First-principles data

## tetragonal BaMnBiF in No. 129
r2SCAN+rVV10 results
rms displacement at 298 K (Ba, c): 0.114 Å
rms displacement at 298 K (Ba, perpendicular to c): 0.095 Å
rms displacement at 298 K (Mn, c): 0.112 Å
rms displacement at 298 K (Mn, perpendicular to c): 0.110 Å
rms displacement at 298 K (Bi, c): 0.104 Å
rms displacement at 298 K (Bi, perpendicular to c): 0.100 Å

## orthorhombic BaBiO(BO$_3$) in No. 62
r2SCAN results
rms displacement at 298 K (B, a): 0.106 Å
rms displacement at 298 K (B, b): 0.075 Å
rms displacement at 298 K (B, c): 0.095 Å
rms displacement at 298 K (O, a): 0.127 Å
rms displacement at 298 K (O, b): 0.093 Å
rms displacement at 298 K (O, c): 0.101 Å

## YScO2S in P4mm
r2SCAN results
rms displacement at 298 K (Y, c): 0.081 Å
rms displacement at 298 K (Y, perpendicular to c): 0.071 Å
rms displacement at 298 K (Sc, c): 0.076 Å
rms displacement at 298 K (Sc, perpendicular to c): 0.067 Å
rms displacement at 298 K (O, c): 0.093 Å
rms displacement at 298 K (O, perpendicular to c): 0.072 Å

## stannite CZGeS
r2SCAN results
rms displacement at 298 K (Cu, c): 0.116 Å
rms displacement at 298 K (Cu, perpendicular to c): 0.118 Å
rms displacement at 298 K (Zn, c): 0.107 Å
rms displacement at 298 K (Zn, perpendicular to c): 0.102 Å
rms displacement at 298 K (Ge, c): 0.082 Å
rms displacement at 298 K (Ge, perpendicular to c): 0.083 Å

## hexagonal Y$_3$AgGeS$_7$ in No. 173
r2SCAN results
rms displacement at 298 K (Ag, c): 0.138 Å
rms displacement at 298 K (Ag, perpendicular to c): 0.099 Å
rms displacement at 298 K (Y, c): 0.099 Å
rms displacement at 298 K (Y, perpendicular to c): 0.092 Å
rms displacement at 298 K (Ge, c): 0.074 Å
rms displacement at 298 K (Ge, perpendicular to c): 0.087 Å

## triclinic NiSb$_2$F$_{12}$ (nickel hexafluoroantimonate) in No. 2
r2SCAN+U+rVV10 results
rms displacement at 298 K (Ni, a): 0.096 Å
rms displacement at 298 K (Ni, b): 0.089 Å
rms displacement at 298 K (Ni, c): 0.100 Å
rms displacement at 298 K (Sb, a): 0.095 Å
rms displacement at 298 K (Sb, b): 0.088 Å
rms displacement at 298 K (Sb, c): 0.097 Å

## monoclinic Zr$_2$NiP in No. 11
r2SCAN results
rms displacement at 298 K (P, a): 0.070 Å
rms displacement at 298 K (P, b): 0.062 Å
rms displacement at 298 K (P, c): 0.069 Å

## orthorhombic BaSrSiO$_4$ in No. 19
r2SCAN results
rms displacement at 298 K (Si, a): 0.069 Å
rms displacement at 298 K (Si, b): 0.068 Å
rms displacement at 298 K (Si, c): 0.068 Å
rms displacement at 298 K (O, a): 0.102 Å
rms displacement at 298 K (O, b): 0.099 Å
rms displacement at 298 K (O, c): 0.101 Å